Computed values

Crystal, Symmetry, System, Functional, Result
magnesium scandium aluminum oxide (MgScAlO4), No. 12, -, hybrid DFT (HSE06), E_form -3.25 eV/atom
(001) CdCu2GeTe2S2 surface, No. 42, -, r2SCAN+rVV10, surface energy γ 0.48 J/m²
Hf2ReGa intermetallic, No. 123, -, DFT (r2SCAN), net magnetic moment μ 0.00 μB per atom
silver cadmium tin selenide (Ag4Cd3Sn2Se9), No. 1, -, r2SCAN+rVV10, density 5.72 g/cc; energy above the convex hull of competing phases 39 meV/atom; cohesive energy per atom 3.06 eV/atom; total DOS at the Fermi energy 0.01 per eV per atom
(10-14) AlCdSbTe surface, No. 160, -, DFT (r2SCAN), surface energy γ 0.58 J/m²
zirconium rhenium oxide (Zr15ReO32), No. 1, -, DFT (r2SCAN), density 6.34 g/cc; energy above the convex hull of competing phases 46 meV/atom; cohesive energy per atom 7.39 eV/atom
Cd5TeSe4, No. 156, As_i center, "r2SCAN+rVV10, against HSE06's band edges", "donor level below the CBM 0.27 eV; EA − EV 0.66 eV; ionization energy of the deepest defect level, measured from the nearer band edge 0.27 eV"
lutetium rhodium carbide (LuRh3C), No. 221, -, r2SCAN+rVV10, compression modulus 231 GPa
(001) Co5Si2B surface, No. 140, -, RPBE, RPBE adsorption energy of O -0.168 eV
ZrFe3Ge2, Pnma, -, DFT (r2SCAN), E_form -0.28 eV/atom
AgCu3In4Te8, P1, interstitial S, "the study of a defect (r2SCAN+rVV10, against HSE06's band edges)", "energy of formation of the defect with the Fermi energy at the gap centre, in the growth limit that favours it 1.63 eV; interstitial E_f at EF = Eg/2 (elemental chemical potential) 1.03 eV"
GdSiI, P-3m1, -, r2SCAN+rVV10, modulus of rigidity 16 GPa; tensile modulus 42 GPa